{"formula": "clean Ru(0001)", "case": "surface Ru atom (bonded to H and 9 Ru, and to C of the adsorbate; level with the adsorbate-free surface's top heavy atom) beside reacted EtI (split into C2H5 (on Ru) and I (on Ru)), coverage = 0.99/nm2", "xc": "r²SCAN on r²SCAN+rVV10 geometries", "remark": "other products may be lower", "Bader charge on Ru in the ground state [e]": 0.05, "net Bader charge of the core-ionized ruthenium atom, core-hole charge included [e]": -0.23}